DFT results

When CsPt2S3 in R-3m, rhombohedral is calculated with DFT-LDA (remark: doubtful: it includes the strain energy of another functional's geometry), the formation energy is -0.8 eV/atom.